Simulation summary

* CaAl2O4 (Cmcm, no. 63): PBEsol formation enthalpy -3.05 eV per atom; vs expt.: CaAl2O4 (P21/c): formation enthalpy -2326.3 kJ/mol, or -3.4444 eV/atom (298.15 K)
* Si (Ia-3), +1.5% biaxial strain in the (110) plane: spline MEAM (force field) (remark: without LO-TO splitting) highest optical phonon frequency at Γ 561 cm⁻¹; vs expt.: unstrained Si (Fd-3m): highest zone-centre phonon 523 cm⁻¹ (298 K, Raman scattering)
* InAl3P2Sb2 (P-4m2, no. 115), keeping the InGa3P2Sb2 lattice: evGW0@PBEsol theoretical direct band gap 1.762 eV
* CaMgBiBr (R-3m, no. 166): PET-MAD-S 1.6+D3(BJ) (machine-learned potential) lowest optical-branch frequency at the BZ center (negative for an imaginary mode) 44.29 cm⁻¹
* Sr2YScNi4Zn2 (C222), on the lattice of Sr2YScPt4Zn2: PBEsol (remark: without LO-TO splitting) highest optical phonon frequency at Γ 188 cm⁻¹
* MgRh3B (P63/mmc, no. 194): LAK near-Fermi-level density of states (DOS, window half-width ≈ 0.2 eV) 0.751 states/eV per atom
* KAsF6 (R-3, no. 148): MS-B86bl formation enthalpy -2.29 eV per atom
* MnHfBr6 (R-3): HISS theoretical bandgap 4.18 eV
* Ru3RhSn8 (P422), +2% biaxial strain in the (100) plane: PBEsol lowest optical-branch frequency at the BZ center (negative for an imaginary mode) 18.77 cm⁻¹
* Hf2ZrPbO8 (I-4, no. 82): SevenNet-l3i5 (machine-learned potential) (remark: doubtful: the cell and its end members may not have kept one structure) ΔH_mix relative to Zr3PbO8 (I-42m) and Hf3PbO8 (I-42m) -0.716 meV atom⁻¹
* TaPdS2 (P-6m2, no. 187), keeping the VPdS2 lattice: PBEsol average nearest-neighbor distance ⟨dNN⟩ 2.218 Å, Ta-site bond length averaged over the 6 nearest neighbours 2.368 Å
* B2SiGe3P2 (C2, no. 5): HSE06 theoretical bandgap 1.01 eV